Computed values

Within PET-OMAD-S (machine-learned potential), ZrTaAu<sub>8</sub> (space group Cmmm) (remark: doubtful: the cell and its end members may not have kept one structure) is found to have a ΔE<sub>mix</sub> vs. I4/mmm TaAu<sub>4</sub> and I4/mmm ZrAu<sub>4</sub> of 61.87 meV/atom.